Computed values

Task: estimate the WC result for Na3TeO3F3 (space group R3) (under 12 GPa).
Answer: theoretical E_g (direct) 3.329 eV

Q: What does PBEsol give for InTaO4 (space group Cmmm) (+1% uniaxial strain along [100])?
A: The theoretical E_g (direct) is 2.377 eV.

Task: estimate the PBEsol result for LaAgZnAs2 (space group P3m1) (at the lattice parameters of LaAgZnP2).
Answer: theoretical E_g (direct) 0.460 eV

Q: What does HSE06 give for HgGePAs (space group I212121) (on the lattice of CdGePAs)?
A: The theoretical E_g (direct) is 0.200 eV.